First-principles data

N<sub>5</sub>Nb<sub>3</sub>Ta<sub>2</sub> (C2/m) | PBEsol | average DOS within approximately ±0.2 eV of the Fermi level 0.378 states/eV per atom
NbO<sub>4</sub>Ti (Cmmm) | RPBE | average DOS within approximately ±0.2 eV of the Fermi level 0.615 states/eV per atom
AlMo<sub>2</sub>Ru (Fm-3m) | MACE-MPA-0 (machine-learned potential) (remark: doubtful: the cell is unstable against strain in DFT) | elastic tensor component C<sub>11</sub> 86.88 GPa | elastic tensor component C<sub>12</sub> 228.2 GPa | elastic tensor component C<sub>44</sub> 58.03 GPa
Al<sub>7</sub>As<sub>6</sub>P (R3m), uniaxial ε_[0001] = +2.4%, ε<sub>⊥</sub> = 0 | PBE | ⟨d<sub>NN</sub>⟩ 2.474 Å | shortest As nearest-neighbour distance 2.485 Å | longest As–neighbour distance in the first coordination sphere 2.519 Å
WMoTe4 (Pmmn), +0.75% uniaxial strain along [001] | PBE (remark: doubtful) | m<sub>e</sub>* 0.57 m0
thallium arsenic selenide (R3m), -1% equibiaxial strain in (10-10) | PBE | minimum optical phonon frequency ω<sub>min</sub> at the Γ point (imaginary modes negative) 17.26 cm⁻¹
FeGe<sub>2</sub>Li<sub>5</sub>O<sub>8</sub> (C2) | PBE+U | cell length a 7.585 Å | b lattice parameter 7.619 Å | c-axis lattice parameter 6.404 Å | β angle of the conventional unit cell 90.20 deg
w-boron nitride, -0.75% equibiaxial strain in (0001) | PBEsol | cell length a 2.523 Å | c-axis lattice parameter 4.208 Å | volumetric mass density 3.553 g cm⁻³ | ⟨d<sub>NN</sub>⟩ 1.550 Å | shortest N nearest-neighbour distance 1.550 Å | longest N–neighbour distance in the first coordination sphere 1.574 Å; vs observed: unstrained BN (wurtzite (B4), P63mc): a = 2.55, c = 4.215 Å (X-ray powder diffraction); unstrained BN (wurtzite, P63mc): density 3.48 g/cm³ (300 K)